Crystal & Symmetry & Case & Method & Remark & Result \\
\hline
HfO2 & Pca21 & Al on Hf's site next to interstitial H, charge +1, spin 1/2, about C1 symmetry, nucleus: O with 1 H at 0.98 Å, 1 Al at 1.94 Å and 2 Hf at 2.37 to 2.57 Å, 2.73 Å from the atom with the most spin & r2SCAN on HSE06 geometries & a lower, rearranged state exists; the electron may be partly the host's own; in a test radical the isotropic part was over 25% off the all-electron value & isotropic ¹⁷O hyperfine coupling a -7.53 MHz; axial ¹⁷O hyperfine coupling b (A∥ = a + 2b) -4.62 MHz \\
(101)-oriented α-cristobalite SiO₂ with 4.9 single surface silanol groups per square nanometer & - & etch step (*CH2)SiF(CH3)2 + H2O(g) → *CH3 + SiF(CH3)2(OH)(g) (H2O breaking the last Si-C back bond), simulation box with 1.63 nm² in-plane area & r2SCAN+rVV10 & - & highest occupied level of the slab (after the step, with any gaseous product gone, relative to vacuum) -7.97 eV; lowest unoccupied level of the slab (after the step, with any gaseous product gone, relative to vacuum) -1.39 eV; change in the cell's outward dipole (after the step, with any gaseous product gone, from the surface before the step) -0.18 e Å \\